Simulation summary

r2SCAN shifted to the HSE06 gap gives F1 S1 Sm1 (P4/nmm) a refractive index at long wavelengths of 2.31, an electronic permittivity of 5.35, a refractive index at 589 nm of 2.43, a birefringence at long wavelengths of 0.178, a birefringence at 589 nm of 0.236 and an onset of direct absorption at 1 per μm of 2.60 eV.